DFT results

Calculations on triclinic Ca8Ni2Ag in P-1, #2 with r2SCAN yield an incompressibility of 25 GPa.
Calculations on orthorhombic YIn2 in Cmmm, #65 with r2SCAN yield an incompressibility of 60 GPa.
Calculations on tetragonal Zr3Mn2Ag in P4/mmm, #123 with r2SCAN yield an incompressibility of 89 GPa.
With r2SCAN, we obtain for hexagonal YPdZn in P-62m, #189 an incompressibility of 96 GPa.
With r2SCAN, we obtain for monoclinic SmCuS2 in P21/c, #14 an incompressibility of 84 GPa.
Calculations on Y4Pt5Zn in C2/m with r2SCAN yield an incompressibility of 121 GPa.
With r2SCAN, we obtain for tetragonal TiAgZn in P4/nmm, #129 an incompressibility of 109 GPa.
With r2SCAN+U, we obtain for orthorhombic Sr2Cu2FeAlO7 in Ima2, #46 an incompressibility of 121 GPa.